Computed values

Formula	Space group	System	Functional	Remark	Surface energy per unit area [J/m^2]
Ta11Ca8AsO38(101)	P2	-	r2SCAN meta-GGA	-	1.03
Ag2CdSiTe3Se	Cm	(010) surface	r2SCAN meta-GGA	perhaps lowered by a distortion	0.37
ReWB(113)	Fmmm	-	r2SCAN meta-GGA	-	3.08
YLaO2(10-11)	R-3m	-	r2SCAN meta-GGA	-	0.84